With r2SCAN meta-GGA, we obtain for an O atom (bonded to 2 In and 1 Ga; 3.80 Å from the defect) at an O vacancy (charge 0; the missing O was bonded to 2 In and 1 Ga; nearest metals In at 1.7 Å, In at 1.8 Å, Ga at 2.4 Å, Ga at 3.5 Å and In at 3.7 Å) in amorphous InGaZnO4 (cooled at 270 K/ps) (remark: not checked against measurements; a learned potential made the glass; includes a lasting rearrangement of the glass; with the core hole its sign may differ) an initial-state O 1s binding-energy shift (relative to its element's mean in the defect-free film) of -0.53 eV and an initial-state O 1s binding-energy shift (relative to the same atom without the defect) of 0.43 eV.